Simulation summary

| formula | space group | case | theory | result |
|---|---|---|---|---|
| (103) Ba2Mn2OSe2F2 surface | I4/mmm | terminated by half a layer of MnO over Se | r²SCAN | energy of filled surface states above the top of the valence band 0.20 eV; isotropic surface stress f (tensile positive) 1.0 N/m |
| Sc2In4O9 | P-3c1 | Mg incorporated on the In sublattice (Mg_{In}), site 4d at 1/3 2/3 0.31 | r2SCAN with HSE06 band edges | number of unpaired spins in charge state +2 1; number of unpaired spins in charge state +1 0.00; number of unpaired spins in charge state 0 1; number of unpaired spins in charge state -1 0.00 |
| alpha-lithium orthoborate | - | Zn incorporated on the Li sublattice (Zn_{Li}), site 4e at 0.22 0.02 0.89, in the growth that favours it most | r2SCAN with HSE06 band edges | defect formation energy at mid-gap 1.18 eV |
| C6H7N3O3 | P212121 | vacant H site (Va_{H}), site 4a at 0.05 0.38 0.37 | r2SCAN+rVV10 with HSE06 band edges | ε(+/0) − E_v 1.46 eV; E_c − ε(+/0) 3.75 eV; ε(0/-) − E_v 3.00 eV; E_c − ε(0/-) 2.22 eV |